We ran PBE on FeNiB₂(010) surface (P2₁/m) (4.5 Å thick film) (remark: doubtful) and found that its surface energy σ is 2.96 J/m2.